Simulation summary

LDA predicts that Al<sub>2</sub>NP (R3m) (remark: doubtful: it includes the strain energy of another functional's geometry) has an E<sub>form</sub> of -0.85 eV/atom.
r²SCAN predicts that TiAs(11-20) (P6<sub>3</sub>/mmc) (5.4 Å thick film) has a workfunction of 4.32 eV.
In experiments on bulk Al2O3 (α, R-3c), the band gap is 8.8 eV (direct). HSE06@PBE gives alpha-Al<sub>2</sub>O<sub>3</sub>(10-11) (4.0 Å thick film) a calculated lowest direct bandgap of 5.338 eV.
PBEsol predicts that the neutral v<sub>In</sub> defect in AlInN<sub>2</sub> (I-42d) (32 atoms per supercell) has a total spin moment per cell of 0.999 Bohr magnetons and a largest local magnetic moment (spin contribution) of 0.160 Bohr magnetons.
r2SCANh gives Ge9Si (R3m) a calculated largest spacing between adjacent energy levels near the Fermi level of 0.935 eV and a calculated energy gap between occupied and unoccupied states of 0.935 eV.
PBE+D3(BJ) predicts that Na<sub>2</sub>BrCl(110) (P4/mmm) (14.4 Å thick film) has a valence band maximum below the vacuum level of 6.53 eV.
r²SCAN gives the (11-20) surface of YAlInN3 (P3m1) (4.8 Å film) a calculated E<sub>gap</sub> of 0.38 eV.
PBEsol+D3(BJ) gives an atomically thin sheet of BiSb<sub>3</sub>Se<sub>2</sub>Te<sub>4</sub> (Cm) (2-layer-thick film) a valence band maximum below the vacuum level of 4.92 eV.